First-principles data

When Bi<sub>2</sub>O<sub>9</sub>S<sub>2</sub> (P-1, #2) is calculated with r2SCAN, the effective hole mass along a direction tilted 8° from the normal to the b–c plane is 12 m0, the hole effective mass at 10° from the normal to the ac plane is 20 m0 and the effective hole mass along a direction tilted 13° from the c axis is 44 m0.
We ran r2SCAN on Ga<sub>4</sub>Ir<sub>2</sub>Rh (I4/mmm, #139) and found that its free-carrier plasma energy without interband screening is 4.87 eV, its minimum unscreened ħω_p over polarizations is 4.19 eV, its lowest plasmon energy is 19.94 eV, its total solar absorptance of an opaque surface is 39 %, its VLT (10 nm film) is 24 % and its spectral width of the hyperbolic regime is 0.00 eV.
We ran r2SCAN on the 119Sn Mössbauer spectrum of O<sub>7</sub>SnTiY<sub>2</sub> (Imma, #74) and found that its δ(Sn) relative to CaSnO<sub>3</sub> or SnO<sub>2</sub> is 0.12 mm/s, its Sn Mössbauer ΔE<sub>Q</sub> is -0.79 mm/s, its electric field gradient V<sub>zz</sub> at Sn is 9.50 ×10²¹ V/m² and its EFG asymmetry parameter η at the Sn site is 0.08.
We ran r2SCAN on AgPtScY (P4mm, #99) and found that its electric field gradient V<sub>zz</sub> at Y is -2.74 ×10²¹ V/m², its EFG asymmetry parameter η at the Y site is 0.00, its electric field gradient V<sub>zz</sub> at Sc is 1.16 ×10²¹ V/m², its EFG asymmetry parameter η at the Sc site is 0.00, its magnitude of the Sc quadrupole coupling constant is 6.16 MHz and its highest ν<sub>NQR</sub>(Sc) is 1.32 MHz.
When Cr<sub>2</sub>O<sub>11</sub>Te<sub>4</sub> (P2<sub>1</sub>/c, #14) is calculated with r²SCAN+U, the effective hole mass parallel to b is 6.6 m0, the effective hole mass along a direction tilted 3° from the c axis is 8.3 m0 and the effective hole mass along a direction tilted 3° from the normal to the b–c plane is 44 m0.
When pyrochlore Cd<sub>2</sub>O<sub>7</sub>Ta<sub>2</sub> is calculated with r2SCAN, the bulk modulus −V(∂P/∂V) is 175 GPa.
We ran r2SCAN on Ag6ZnIn (R-3) and found that its interband part of Im ε(ω) at a photon energy of 3 eV is 4.1 and its interband part of Im ε(ω) at a photon energy of 5 eV is 3.0.
We ran r²SCAN+U on CoO<sub>6</sub>RhSr<sub>3</sub> (C2/c, #15) and found that its electron effective mass m* is 27.00 m0.